DFT results

Formula; Space group; System; Functional; Remark; Result
Au7 Ca3 Pd2; C2/m; sodium-on-calcium substitution (20-fold site), 1 of 9 replaced; BEEF-vdW; doubtful: it includes the strain energy of another functional's geometry; substitution energy E_sub 1.38 eV
MoNiSi; Pnma; (010) surface, 9.0 Å film; r2SCAN+SOC; -; WF 4.68 eV
iron dinitride; Pnnm; -; LDA; -; "mean density of states in a window of roughly ±0.4 eV centred on E_F 0.921 states/eV per atom; largest atomic spin magnetic moment 0.000 μ_B"
Sc6OsTe2; P-62m; P substituting for Te, 1 in 6; GGA-PBEsol; -; substitution energy E_sub -0.32 eV
C3 Si2 W1; I-4m2; (1 0 0)-oriented surface, slab thickness = 4.7 Å; GGA-PBEsol; -; theoretical energy gap 0.00 eV
Co5 Rh1 Ti4 Zr2; I4/mmm; -; GGA-PBEsol; -; mean atomic volume 13.8 Å3/atom
Ga4 Rh1; P-42_1c; -; optB88-vdW; doubtful: it includes the strain energy of another functional's geometry; formation energy from the elements -0.24 eV per atom
Al3 Ge1 Pd3 Pt1; R3; lithium-on-palladium substitution, 1 of 12 replaced; HSE; -; mean density of states in a window of roughly ±0.4 eV centred on E_F 0.229 states/eV per atom
Cd1 Pb2 S1 Te2; P-3m1; -; GGA-PBEsol; -; "theoretical maximum bandgap in the neighbourhood of the Fermi energy 0.207 eV; theoretical E_LUMO − E_HOMO 0.207 eV"
Au1 Cu1 Li8; I4_1/a; -; GGA-PBEsol; -; formation energy from the elements -0.13 eV per atom
Bi2 Ca3 Pd4; C2/m; (1 1 0)-oriented surface, slab thickness = 8.4 Å; r²SCAN; -; mean density of states in a window of roughly ±0.2 eV centred on E_F 0.442 states/eV per atom
Ag1 Pd1 Pt2 Sc4; R-3m; zirconium-on-scandium substitution (8-fold site), 1 of 16 replaced; GGA-PBEsol; -; mean density of states in a window of roughly ±0.4 eV centred on E_F 0.737 states/eV per atom